Computed values

HSE predicts that a (100)-oriented SrMgPd$_2$Ga surface [#119] (4.2 Å film) has a calculated band gap of 0.0 eV. HSE gives a (001)-oriented MnNiGe surface [#62] (14.0 Å film) a calculated band gap of 0.0 eV. HSE gives a (11$\bar{2}$0)-oriented Ag$_6$Cu surface [#148] (7.5 Å film) a calculated band gap of 0.0 eV. r2SCAN+D3(BJ) predicts that BaMo$_2$F$_8$ [#71] (remark: not the ground state) has a calculated band gap of 2.0 eV. LDA gives a (100)-oriented Au$_6$Cu$_3$Ga$_2$ surface [#2] (4.6 Å film) a calculated band gap of 0.0 eV. LDA predicts that ordered SnTe$_{0.25}$S$_{1.75}$ [#156] has a calculated band gap of 0.7 eV. r²SCAN predicts that ordered NaInAs$_{0.25}$P$_{0.75}$ [#1] has a calculated band gap of 0.7 eV. HSE predicts that Sc2LiAl2 [P4/mbm] has a calculated band gap of 0.0 eV. HSE gives a (11$\bar{2}$0)-oriented Ta$_3$W$_2$Mo surface [#156] (6.8 Å film) a calculated band gap of 0.0 eV. HISS gives an ultrathin sheet of LiTlCl$_4$ [#12] (2 layers) a calculated band gap of 4.0 eV. HSE12 predicts that SrAlGaS4 [I222] has a calculated band gap of 4.9 eV. HSE predicts that Ta$_2$WMo$_2$ [#42] has a calculated band gap of 0.0 eV.